Calculated properties

Within DFT (LDA), a neutral Sb vacancy (VSb) in a sheet of Bi1 S4 Sb1 Sn1 (relative to the pure elements, supercell of 28 atoms) (remark: doubtful) is found to have a formation energy E_f of 1.94 eV. A neutral Hf vacancy (VHf) (4-fold site) in Hf2 O8 Si1 Sn1 (#119) (relative to the pure elements, supercell of 24 atoms) was studied in PW91 (remark: doubtful: it includes the strain energy of another functional's geometry), where its formation energy E_f equals 17.00 eV. Within DFT-PBEsol, a neutral N vacancy (VN) in AlN (aluminium nitride) (#216) (32-atom host supercell, N-rich regime) is found to have a formation energy E_f of 5.88 eV. Within r2SCAN+D3(BJ)-ATM, a neutral C interstitial in Ti6CN5 (P-1) (24-atom cell, from the pure elements) (remark: doubtful: it includes the strain energy of another functional's geometry) is found to have a formation energy E_f of 5.99 eV. Within RPBE, a neutral Mo vacancy (Vac(Mo)) (site 1 of 2) in Mo3 N4 V1 (#164) (relative to the pure elements, supercell of 32 atoms) (remark: doubtful: it includes the strain energy of another functional's geometry) is found to have a formation energy E_f of 1.04 eV. Within DFT-PBEsol, a neutral vanadium vacancy (Vac(V)) in rutile vanadium(IV) oxide (#136) (24-atom host supercell, O-rich regime) is found to have a formation energy E_f of -2.59 eV. A neutral Zr vacancy (VZr) in ZrN (zirconium mononitride) (#63) (biaxially strained by +2.25% in the (10-10) plane, supercell of 32 atoms, zirconium-rich) was studied in DFT-PBE, where its formation energy E_f equals 4.12 eV. Within DFT-PBEsol, a neutral Ba vacancy (VBa) (site 1 of 2) in 4H-barium manganese trioxide (relative to the pure elements, supercell of 40 atoms) (remark: not the ground state) is found to have a formation energy E_f of 7.74 eV. A neutral Ba vacancy (VBa) in beta-BaFe2S4 (relative to the pure elements, supercell of 28 atoms) was studied in DFT-PBE, where its formation energy E_f equals 5.48 eV. Within SevenNet-0 (machine-learned potential), a neutral O vacancy (VO) (next to 2 Ti) in tetragonal lead titanium oxide (40-atom supercell at +2% equibiaxial strain parallel to (001), pure elements as reservoirs) (remark: doubtful: it relaxed to a cell whose proportions differ from the given one's by over 8%) is found to have a formation energy E_f of 4.60 eV. A neutral Sc vacancy (VSc) in Al1 N3 Sc2 (#139) (relative to the pure elements, supercell of 30 atoms) was studied in DFT (LDA) (remark: doubtful: it includes the strain energy of another functional's geometry), where its formation energy E_f equals 9.48 eV. A neutral Ga-on-Se antisite (3-fold site) in GaTa4Se8 (F-43m) (26-atom cell, from the pure elements) was studied in PET-OMAD-S (machine-learned potential), where its formation energy E_f equals 2.63 eV. Neutral H in an interstitial position (H(i)) in Ba2 O6 Sb1 V1 (#123) (relative to the pure elements, supercell of 30 atoms) was studied in DFT-PBE, where its formation energy E_f equals 0.54 eV. Within PET-OMat-S (machine-learned potential), a neutral Sr vacancy (VSr) in Bi3 Sr4 (#220) (28-atom host supercell, Bi-rich regime) is found to have a formation energy E_f of 1.40 eV. Within DFT-PBEsol, a neutral Si-on-Ge antisite (next to 3 Ge and 1 Si) in SiGe (P3m1) (32-atom cell, Ge-rich) is found to have a formation energy E_f of -0.08 eV. A neutral In-on-Al antisite (site 3 of 3) in InGa2Al3As2P4 (P1) (36-atom cell, from the pure elements) was studied in DFT-PBEsol, where its formation energy E_f equals 0.73 eV.